| Formula | Space group | Case | Functional | Remark | Result |
|---|---|---|---|---|---|
| WYB₄ | Pbam, no. 55 | - | HSE06 | - | calculated min. direct gap 0.54 eV; calculated band-gap energy (incl. SOC) 0.42 eV; calculated density 8.33 g cm⁻³; energy relative to the most stable decomposition products -55 meV/atom |
| monoclinic BiSrO₃ | - | wavelength: 580, thickness: 500, diameter: 5, bias: 0, gap: HSE06, bands: semilocal, electron mobility: 30, hole mobility: 30 | a photodiode's simulation (drift-diffusion from r2SCAN and HSE06, with an input set by hand) | with an input set by hand | photodetector bandwidth 4.03 GHz; photodiode quantum efficiency (QE) at 580 nm 100 %; product of 3 dB bandwidth and QE 4.03 GHz; photocurrent density at saturation 617.8 A/cm² |
| luzonite-type Ga₃InN₄ | - | - | Meep, on r2SCAN with the gap of HSE06 | - | flat-lens zone efficiency at λ = 532 nm 36.4 % |
| HgZr₃O | Cmcm, no. 63 | - | r2SCAN | - | phonon-limited resistivity at 300 K along the most conductive direction (r2SCAN) 28.90 μΩ-cm |
| Ta₂LaNaO₇ | I-4m2, no. 119 | - | HSE06 | - | calculated min. direct gap 4.14 eV |
| FeY₆Sb₂ | P-62m, no. 189 | - | r2SCAN+rVV10 | - | net spin moment 0.06 Bohr magnetons per atom |
| SnHf₃O₈ | P1, no. 1 | temperature: 300 | r2SCAN | - | max. principal κ_L (300 K, BTE, r2SCAN) 7.43 W/(m·K); isotope-pure κ_ph at T = 300 K, averaged over directions (BTE, r2SCAN) 6.88 W/(m·K); four-phonon contribution to the total scattering rate of heat-carrying phonons at 300 K (BTE, r2SCAN) 4.0 %; κ-weighted median phonon MFP (r2SCAN, BTE, 300 K) 44.5 nm; phononic thermal conductivity κ_ph parallel to the crystallographic a axis at 300 K from the BTE at the r2SCAN level 7.31 W/(m·K); phonon thermal conductivity along b at 300 K from r²SCAN Boltzmann transport calculations 5.99 W/(m·K) |
| CuPt₇ | Fm-3m, no. 225 | - | the bands' velocities (r2SCAN, with PBEsol's spin-orbit correction) | - | intraband plasma energy at the r2SCAN level 6.12 eV |
| AuKSe₂ | P4/mbm, no. 127 | - | HSE06 | - | calculated band gap 1.66 eV |
| YTa7O19 | P-6c2 | (10-11) surface | r2SCAN | - | surface energy per unit area 1.40 J/m^2 |
| W₃Sr₅O₁₄ | Cc, no. 9 | - | r2SCAN with the gap of HSE06, with independent particles | - | maximum principal index of refraction at λ = 532 nm 2.14 |
| In₃Pd₂Dy₃ | P-62m, no. 189 | - | r2SCAN+rVV10 | 4f moments left out | net spin moment 0.00 Bohr magnetons per atom |